Simulation summary

1. CO₂ adsorbed on CoSi₂(110) exposing both Co and Si atoms: optB88-vdW//rev-vdW-DF2 (remark: the same calculation in rev-vdW-DF2 missed its lab check) E_ads (negative if bound) -0.64 eV, reaction energy to form it from the gases H₂O, CH₄ and H₂ 1.23 eV
2. MeNH2 adsorbed on amorphous SiO2 with 4.1 OH per nm², molecularly adsorbed at 0.69 per nm²: RPA@PBEsol//r²SCAN+rVV10 (remark: the same calculation in CCSD(T)-corrected RPA+rSE missed its lab check; one small patch, and a learned potential made the glass; the surface is metastable, as it has a lower form) adsorption energy E_ads (negative = exothermic) -0.81 eV
3. SiMe3(OH) adsorbed on Si(111), with one H on each top Si atom, coverage 0.87 per nm², intact: r²SCAN+rVV10 (remark: not checked against measurements) adsorption energy E_ads (negative = exothermic) -0.27 eV
4. Al(C₂H₅)₃ adsorbed on an aluminum-terminated Al₃Ti(110) slab precovered with 6.4 iodine atoms per nm², cell cross-section 1.4 nm^2: rev-vdW-DF2 (remark: this method missed its lab check on clean surfaces) E_ads (negative if bound) -0.74 eV
5. Ru(acac)3 adsorbed on bare Ru(0001), molecularly adsorbed at 0.63 per nm²: vdW-DF2 (remark: the same calculation in r2SCAN+rVV10 missed its lab check; partly dissociated, with a bond stretched by over 18%) adsorption energy E_ads (negative = exothermic) -1.59 eV
6. SiH3CH3 adsorbed on Si-terminated C54-TiSi2(111): rev-vdW-DF2 (remark: this method missed its lab check) E_ads (negative if bound) -0.43 eV, reaction energy to form it from the gases CH₄, SiH₄ and H₂ -0.19 eV
7. CH₃I adsorbed on the Co (0001) facet: rev-vdW-DF2 (remark: this method missed its lab check) E_ads (negative if bound) -0.95 eV, reaction energy to form it from the gases CH₄, HI and H₂ -0.29 eV
8. CO on Mo(110) in the presence of 12.5 nm⁻² of preadsorbed CO, cell cross-section 1.12 nm^2: rev-vdW-DF2 (remark: this method missed its lab check on clean surfaces) E_ads (negative if bound) -1.13 eV, adsorption energy difference from the bare surface (positive if weaker) 0.84 eV
9. atomic I adsorbed on Ni/Si-terminated NiSi(111) precovered with 1.9 (Cp) per nm², cell cross-section 1.54 nm^2: optB88-vdW//rev-vdW-DF2 (remark: the same calculation in rev-vdW-DF2 missed its lab check on clean surfaces) E_ads (negative if bound) -2.97 eV
10. AsH3 adsorbed on bare bixbyite Y2O3(111), coverage 0.52 per nm², intact: rev-vdW-DF2//r²SCAN+rVV10 (remark: not checked against measurements; at best metastable, as a reacted form is lower in r2SCAN+rVV10) adsorption energy E_ads (negative = exothermic) -0.48 eV
11. 1,3-cyclohexadiene adsorbed on W(110), chd: 1,3-cyclohexadiene: optB88-vdW//rev-vdW-DF2 (remark: the same calculation in rev-vdW-DF2 missed its lab check) E_ads (negative if bound) -2.49 eV, formation energy referenced to gas-phase CH₄ and H₂ 4.02 eV
12. AsH3 adsorbed on bare Rh(111), coverage 1.01 per nm², intact: r²SCAN+rVV10 (remark: this method missed its lab check; at best metastable, as a reacted form is lower in r2SCAN+rVV10) adsorption energy E_ads (negative = exothermic) -1.50 eV
13. β-phase Si₃N₄(0001) with 6.0 NH₂ and 6.0 NH per square nanometre and SiHCl₃ adsorbed on it, molecularly adsorbed at 0.67 per nm²: HSE06-D3//r²SCAN+rVV10 (remark: not checked against measurements) adsorption energy E_ads (negative = exothermic) -0.74 eV
14. SiF4 adsorbed on amorphous InGaZnO4 with 6.9 OH per nm², coverage 0.86 per nm², intact: rev-vdW-DF2//r²SCAN+rVV10 (remark: not checked against measurements; one small patch, and a learned potential made the glass; the surface is metastable, as it has a lower form; a bond of the surface opens) adsorption energy E_ads (negative = exothermic) -1.04 eV
15. MeOH adsorbed on hydroxylated α-Al2O3(0001), with 15.3 bridging OH per nm², molecularly adsorbed at 0.73 per nm²: RPA+rSE@PBEsol//r²SCAN+rVV10 (remark: not checked against measurements) adsorption energy E_ads (negative = exothermic) -0.67 eV
16. SiCl2F2 adsorbed on Si-terminated MnP-type RhSi(011) (axes b < a < c): RPBE//rev-vdW-DF2 (remark: the same calculation in rev-vdW-DF2 missed its lab check) E_ads (negative if bound) 0.23 eV, energy of formation from HF(g), SiH₄(g), HCl(g) and H₂(g) -3.45 eV
17. TiCl4 adsorbed on AlN(0001), with NH2 on three in four of the top Al atoms and NH3 on the rest, coverage 1.00 per nm², intact: rev-vdW-DF2//r²SCAN+rVV10 (remark: not checked against measurements; the slab has an unscreened polarization field) adsorption energy E_ads (negative = exothermic) -0.39 eV
18. Si-terminated MoSi₂(10-11) slab (hexagonal bulk structure) with SiI₃CH₃ adsorbed: optB88-vdW//rev-vdW-DF2 (remark: the same calculation in rev-vdW-DF2 missed its lab check) E_ads (negative if bound) -0.83 eV, energy of formation from CH₄(g), SiH₄(g), HI(g) and H₂(g) -2.84 eV
19. bis(1-dimethylamino-2-methyl-2-propoxo)tin adsorbed on bare Cu(111), molecularly adsorbed at 0.67 per nm²: vdW-DF2 (remark: the same calculation in r2SCAN+rVV10 missed its lab check; partly dissociated, with a bond stretched by over 18%) adsorption energy E_ads (negative = exothermic) -0.96 eV
20. trisilylamine adsorbed on chlorinated monoclinic HfO2(-111), with 2.3 terminal Cl and 6.9 bridging Cl per nm², coverage 0.76 per nm², intact: HSE06-D3//r²SCAN+rVV10 (remark: not checked against measurements) adsorption energy E_ads (negative = exothermic) -0.65 eV
21. CH3NH2 adsorbed on Al/Ni-terminated NiAl(110): r²SCAN+rVV10//rev-vdW-DF2 (remark: the same calculation in rev-vdW-DF2 missed its lab check) E_ads (negative if bound) -1.19 eV, reaction energy to form it from the gases CH₄, NH₃ and H₂ -0.04 eV
22. CH₃ adsorbed on the Cu-precovered Al-terminated θ-CuAl₂(001) surface (21.9 Cu atoms/nm²), cell cross-section 1.46 nm^2: RPBE//rev-vdW-DF2 (remark: the same calculation in rev-vdW-DF2 missed its lab check on clean surfaces; the surface itself rearranges; the layer rearranges into a lower form than its reference; the layer has a lower arrangement that the search missed; the layer is metastable) E_ads (negative if bound) -0.62 eV, adsorption energy difference from the bare surface (positive if weaker) 1.33 eV
23. Cl₂ adsorbed on a bare MgO(100) slab, molecularly adsorbed at 0.71 per nm²: RPBE-D3//r²SCAN+rVV10 (remark: not checked against measurements) adsorption energy E_ads (negative = exothermic) -0.67 eV
24. Si(nPr)(OMe)3 adsorbed on bare α-MoO3(010), molecularly adsorbed at 0.77 per nm²: r²SCAN+rVV10 (remark: not checked against measurements; at best metastable, as a reacted form is lower in r2SCAN+rVV10) adsorption energy E_ads (negative = exothermic) -0.54 eV